We ran r2SCAN on a (110) slab of thiospinel MnSc<sub>2</sub>S<sub>4</sub> (top layer a half layer of S, then a half layer of Sc, a half layer of S and MnScS<sub>2</sub>) and found that its atom-projected moment m of the Mn atoms closest to the surface is 4.14 μB. When a (110) slab of NbFe<sub>4</sub>Ru (F-43m) (top layer a half layer of Fe, then NbFe<sub>2</sub>Ru) is calculated with r2SCAN, the atom-projected moment m of the Fe atoms closest to the surface is 3.10 μB, the atom-projected moment m of the Nb atoms closest to the surface is 0.81 μB and the atom-projected moment m of the Ru atoms closest to the surface is 1.07 μB. When a (100) slab of YbMo<sub>2</sub>Al<sub>4</sub> (I4/mmm) (top layer 2 Al, then YbMo<sub>2</sub>) is calculated with r2SCAN, the atom-projected moment m of the Yb atoms closest to the surface is 0.20 μB. We ran r2SCAN on the (001) surface of Gd2Si2O7 (P21/c) (ending in O over O and GdO2) and found that its atom-projected moment m of the Gd atoms closest to the surface is 6.84 μB. When a (110) slab of Rb<sub>2</sub>WCl<sub>6</sub> (C2/m) (top layer RbCl<sub>3</sub>, then W) is calculated with r2SCAN+U+rVV10, the atom-projected moment m of the W atoms closest to the surface is 1.25 μB. When a (11-20) slab of CuCrO<sub>2</sub> (copper(I) chromite) (R-3m) (top layer CuCrO<sub>2</sub>, then CuCrO<sub>2</sub>) is calculated with r2SCAN+U, the atom-projected moment m of the Cr atoms closest to the surface is 2.35 μB. We ran r2SCAN on a (11-20) slab of γ-manganese monoselenide (top layer MnSe, then MnSe) and found that its atom-projected moment m of the Mn atoms closest to the surface is 4.25 μB. When a (11-20) slab of Ba<sub>3</sub>AgUS<sub>6</sub> (R-3c) (top layer 2 Ba, then 2 S) is calculated with r2SCAN+rVV10, the atom-projected moment m of the U atoms closest to the surface is 1.17 μB. When a (001) slab of GdTe<sub>2</sub> (gadolinium ditelluride) (P4/nmm) (top layer Te, then Gd) is calculated with r2SCAN+rVV10, the atom-projected moment m of the Gd atoms closest to the surface is 7.06 μB. When a (100) slab of orthorhombic lanthanum orthochromite (top layer 2 O, then La) is calculated with r2SCAN+U, the atom-projected moment m of the Cr atoms closest to the surface is 2.26 μB. When a (001) slab of C<sub>20</sub>H<sub>28</sub>N<sub>4</sub>NiO<sub>14</sub> (P-1) (top layer H, then H (out of CHO), HN (out of H<sub>2</sub>N), H (out of H<sub>2</sub>N), C, CO (out of CHO), H, H and C) is calculated with r2SCAN+rVV10, the atom-projected moment m of the Ni atoms closest to the surface is 1.68 μB. We ran r2SCAN on the (101) surface of SmMn2Si2 (I4/mmm) (ending in half a plane of Sm over Mn) (remark: 4f moments left out) and found that its atom-projected moment m of the Mn atoms closest to the surface is 3.65 μB.